Simulation summary

Zr3O (P6_322, No. 182) by r2SCAN+rVV10 -> density of states within about 0.2 eV of the Fermi level 0.642 states/eV per atom
Ru2Mo2Si3Ge (P4mm, No. 99) by r2SCAN+rVV10 -> volume 13 Å³/atom
Si2H2Cl4 (P21/c), at 1 GPa by SevenNet-0+D3(BJ) (machine-learned potential) (remark: without LO-TO splitting) -> highest zone-center phonon 2072 cm-1
Zr4C2NO (Imma) by SevenNet-l3i5 (machine-learned potential) -> transverse speed of sound in a polycrystal 3.910 km/s, elastic Debye temperature 556.1 K
Ga2SnSi3O11 (P1, No. 1), cell parameters taken from Al2SnSi3O11 by HSE06+D3(BJ) -> theoretical smallest direct gap 4.394 eV
ordered ScAs0.5Sb0.5 (P4/mmm, No. 123) by hybrid DFT (HSE06) (remark: doubtful: it includes the strain energy of another functional's geometry) -> energy relative to the P63/mmc structure 59.48 meV/atom
Ag7Ga (Fmmm, No. 69) by hybrid DFT (HSE06) -> formation energy 0.0 eV/atom
LaFBr2 (R3m, No. 160), cell parameters taken from LaFI2 by DFT-LDA -> theoretical band gap 3.6 eV